We ran r2SCAN+U on LiNiVO4 (#74) and found that its density is 4.36 g/cm³ and its energy above competing phases is -8 meV/atom. Measurements on LiNiVO4 (spinel, Fd-3m) find a density of 4.328 g/cm³ (X-ray density).